First-principles data

crystal & symmetry & case & method & remark & result & measured \\
\hline
HGaO$_2$ & P2$_1$3, No. 198 & - & MACE-MPA-0 (machine-learned potential) & - & energy relative to the Pmn21 structure 99.23 meV/atom & - \\
PtPdNi$_2$Si$_4$ & Pm, No. 6 & - & SevenNet-0 (machine-learned potential) & - & volume 14 Å³ per atom & - \\
Ge$_2$Bi$_2$Te$_5$ & Cm, No. 8 & - & PET-OMat-S (machine-learned potential) & - & lowest optical phonon at the zone centre (negative if imaginary) -70.13 cm⁻¹ & - \\
aluminium fluoride (AlF$_3$) & Pm$\bar{3}$m, No. 221 & +3% uniaxial strain along [001] & PBEsol & without LO-TO splitting & highest zone-center phonon frequency 671 cm⁻¹ & - \\
Li$_4$CoZnIn$_2$ & R3m, No. 160 & +0.8% biaxial strain in the (10-10) plane & CHGNet 0.3.0 (machine-learned potential) & - & volume 16 Å³ per atom & - \\
Sn2S3Te & P3m1 & - & PBE+D3(BJ) & - & density of states within about 0.2 eV of the Fermi level 0.391 states/eV per atom & - \\
TaSnW$_2$S$_8$ & Pmm2, No. 25 & - & PBE+D3(BJ) & - & formation energy -0.7 eV per atom & - \\
GaAl$_3$S$_6$ & R3, No. 146 & +1.6% biaxial strain in the (0001) plane & PBE & - & lattice constant a 6.204 Å; lattice constant c 16.39 Å; density 3.128 g/cm³; mean distance to the nearest neighbour 2.419 Å; shortest distance from S to its first shell of neighbours 2.410 Å; longest distance from S to its first shell of neighbours 2.594 Å & - \\
Sr$_2$Fe$_2$OS$_2$F$_2$ & I4/mmm, No. 139 & no spin & PW91 & doubtful: it includes the strain energy of another functional's geometry & energy relative to the ferromagnetic start 612.4 meV per Fe atom & - \\
TaGe$_2$Sb & R3m, No. 160 & - & PET-OMat-S (machine-learned potential) & doubtful: it relaxed to a cell whose proportions differ from the given one's by over 8% & shear modulus (Hill average) 22.11 GPa; Young's modulus (Hill average) 59.37 GPa; elastic constant C11 91.28 GPa; elastic constant C12 50.60 GPa; elastic constant C13 49.02 GPa; elastic constant C33 86.46 GPa & - \\
HfMoN$_2$ & P$\bar{6}$m2, No. 187 & +2% biaxial strain in the (0001) plane, other dimensions held & PBEsol & - & density of states within about 0.2 eV of the Fermi level 0.643 states/eV per atom; energy relative to the unstrained cell 17.79 meV/atom; mean in-plane stress, positive in tension 12.86 GPa & - \\
BaSrHf₂O₆ & #123 & +1% [001] uniaxial strain & r2SCAN & - & volume 14 Å³ per atom & - \\
LiCa2LaTi4O12 & I4/mmm & - & HSE06 & - & calculated band gap 3.4 eV & - \\
NbIr3 & Pm-3m & - & PBE & - & elastic constant C44 246.5 GPa; Poisson's ratio (Hill average) 0.235; longitudinal speed of sound in a polycrystal 5.650 km/s; transverse speed of sound in a polycrystal 3.325 km/s; elastic Debye temperature 444.1 K & - \\
ScNbO4 & P-4m2 & at 6 GPa & PBE & doubtful & mean electron effective mass 0.62 electron masses & - \\
TaReS$_4$ & P$\bar{3}$m1, No. 164 & at 6 GPa & SCAN & - & calculated band gap 0.0 eV & - \\
Ta$_3$Ru$_2$Rh$_2$Co$_5$ & Pmm2, No. 25 & - & PBE & - & lattice constant a 3.764 Å; lattice constant b 3.770 Å; lattice constant c 11.25 Å; density 12.95 g/cm³; mean distance to the nearest neighbour 2.640 Å; shortest distance from Rh to its first shell of neighbours 2.642 Å & - \\
ZrTiGe4O12 & C2 & +3.6% shear strain between [001] and [010] & MACE-MPA-0 (machine-learned potential) & - & energy relative to the unstrained cell 2.375 meV/atom; shear stress 1.496 GPa & - \\
VWN$_2$ & R$\bar{3}$m, No. 166 & - & PBEsol & doubtful & density of states within about 0.2 eV of the Fermi level 0.740 states/eV per atom; mean Fermi velocity 4.676 10⁵ m/s & - \\
ScCuS2 & P3m1 & -2.4% uniaxial strain along [0001], other dimensions held & PBEsol & - & energy relative to the unstrained cell 5.720 meV/atom; uniaxial stress, positive in tension -4.211 GPa & - \\
zinc-blende GaSb & F-43m & - & HSE06 & - & calculated band gap 0.3 eV & band gap = 0.7 eV (sphalerite) \\
Zr$_2$Ti$_3$N$_5$ & R$\bar{3}$m, No. 166 & +1% biaxial strain in the (0001) plane & r2SCAN & - & density of states within about 0.2 eV of the Fermi level 0.397 states/eV per atom & - \\
BiSbTe$_3$ & - & free-standing 2D crystal, +2% biaxial strain in its plane & LDA & - & lowest optical phonon at the zone centre (negative if imaginary) 44.48 cm⁻¹ & - \\
Sr$_3$Ca$_3$Au$_2$Hg$_2$ & Amm2, No. 38 & +2% biaxial strain in the (001) plane & PBE & - & calculated band gap 0.0 eV & - \\